{"compound": "yttrium nickel antimonide (YNiSb)", "space_group": "#216", "system": "H_i", "method": "r²SCAN with HSE06 band edges", "remark": "further charges may be stable", "(+/-) level relative to the valence band maximum [eV]": 0.38, "(+/-) level's depth below the conduction band minimum [eV]": 0.07}
{"compound": "hafnium ruthenium antimonide (Hf2Ru3Sb2)", "space_group": "#160", "system": "(01-15) facet, terminated by Ru over Hf and Ru and, on the other side, terminated by Sb over Ru", "method": "r2SCAN meta-GGA", "mean surface excess energy per unit area [J m⁻²]": 2.07, "directionally averaged mean tensile surface stress f [N/m]": 1.6}
{"compound": "NiPSe4", "space_group": "#12", "method": "r²SCAN+rVV10", "exfoliation energy [meV/Å²]": 21.1, "E_exf [meV atom⁻¹]": 71, "exfoliation energy E_exf referenced to a more stable stacking sequence [meV/Å²]": 23.0, "single-layer electronic density of states at the Fermi energy [per eV per atom]": 0.32, "monolayer WF [eV]": 5.13}
{"compound": "Ba2Mg(BO3)2", "space_group": "R-3m", "system": "Be on B's site", "method": "r²SCAN with HSE06 band edges", "remark": "further charges may be stable", "(0/-) level relative to the valence band maximum [eV]": 1.32, "(0/-) level's depth below the conduction band minimum [eV]": 5.28}
{"compound": "wurtzite ZnO", "system": "Sn_Zn-Sn_Zn associate", "method": "PBE0", "metastable (3+/2+) level relative to the valence band maximum [eV]": 1.86}
{"compound": "monoclinic HfO2", "space_group": "#14", "system": "Ti_Hf-N_i associate", "method": "HSE06 hybrid DFT", "remark": "Ti_Hf–N_i(+5) may not be converged; Ti_Hf–N_i can rearrange into a lower defect", "metastable (5+/4+) level relative to the valence band maximum [eV]": 0.41, "metastable (5+/4+) level's depth below the conduction band minimum [eV]": 5.28}
{"compound": "Hg2CdSeS2", "space_group": "#36", "system": "(100) facet, terminated by HgS over CdSe", "method": "r²SCAN+rVV10", "azimuthally averaged tensile surface stress [N/m]": 0.1}
{"compound": "CaMn(BO3)2", "space_group": "#148", "system": "(10-11) facet, terminated by O over a half-occupied layer of Ca and B, from the bulk band edges", "method": "HSE06 hybrid DFT", "conduction band minimum below the vacuum level [eV]": 4.05}